DFT results

Crystal	Symmetry	System	Functional	Remark	Result
Hf2NS	No. 194	-	HSE06	-	density of states within about 0.2 eV of the Fermi level 0.345 states/eV per atom
ordered Ba0.5Sr0.25Ca0.25CO3	No. 6	-	r2SCAN+rVV10	-	volume 13.7 Å³ per atom
VSn	I4/mmm	-	vdW-DF3-opt2	-	energy of formation -0.03 eV per atom
HfRuI6	No. 162	+0.75% biaxial strain in the (0001) plane	rVV10	-	energy relative to the unstrained cell 0.380 meV/atom; mean in-plane stress, positive in tension 0.222 GPa
Sc2AgGa	No. 225	-	PBEsol	without LO-TO splitting	top optical phonon 214 cm⁻¹
Li3ClI2	No. 44	+1.5% biaxial strain in the (001) plane, other dimensions held	HSE06	-	calculated smallest direct gap 5.220 eV
TiRe3S5Te3	No. 156	-	rVV10	-	lowest optical phonon at the zone centre (negative if imaginary) 14.57 cm⁻¹
BaGa2Te4	P4/nbm	-	HSE06	-	calculated band gap 1.29 eV